Compound; Symmetry; System; Method; Remark; Result; expt.
Zr₂WVS₈; Pmm2; -; r2SCAN+D3(BJ); -; E_form -1.24 eV per atom; -
Sn₃Ge₅; R3m; -; r²SCAN; -; "a-axis length 4.250 Å; cell length c 42.07 Å; mass density 5.446 g/cm^3; average nearest-neighbor distance ⟨dNN⟩ 2.555 Å"; -
YAlC; Cmcm; -; LDA; doubtful: it includes the strain energy of another functional's geometry; E_form -0.46 eV per atom; -
ZrTiO₄; P4̄2₁m; uniaxially strained by +2% along [001]; GGA-PBEsol; -; "a-axis length 4.691 Å; cell length c 6.323 Å; mass density 4.849 g/cm^3; average nearest-neighbor distance ⟨dNN⟩ 1.981 Å; minimum first-shell distance around Ti 1.949 Å; largest Ti–ligand distance in the first coordination shell 2.000 Å"; unstrained ZrTiO4 (orthorhombic, Pbcn): density 5.15 g/cm³ (theoretical density from unit cell)
ZrHf2Zn3; P4/mmm; -; r²SCAN; -; calculated band gap 0.00 eV; -
C₄H₁₀NO₅Re; Pca2₁; under 2 GPa pressure; vdW-DF-cx; -; effective mass of electrons 6.83 mₑ; -
Pt₂PdFe₉; P4/mmm; -; GGA-PBEsol; -; volume per atom 12.4 Å3/atom; -
Cs2Mg2Zn6As3P3; Fmm2; Fmm2 order with 57% unlike pairs; PET-OMat-S (machine-learned potential); -; incompressibility 31 GPa; -